First-principles data

| Formula | Space group | Case | Method | Calculated smallest direct gap [eV] | measured |
|---|---|---|---|---|---|
| defect chalcopyrite CdGa<sub>2</sub>Se<sub>4</sub> | I-4, No. 82 | - | HSE06@PBE | 2.262 | smallest direct gap = 2.5 eV (direct, photoconductivity) |
| AsBiS<sub>6</sub>SnTl<sub>2</sub> | P3, No. 143 | in the unit cell of K<sub>2</sub>BiAsSnS<sub>6</sub> | DFT-LDA | 0.871 | - |
| calcite-type AlBO<sub>3</sub> | R-3c, No. 167 | - | HSE06@PBE | 8.015 | - |
| ordered Sn<sub>1.5</sub>Ge<sub>0.5</sub>SiN<sub>4</sub> | Pm, No. 6 | at 2 GPa | GGA-PBEsol | 1.264 | - |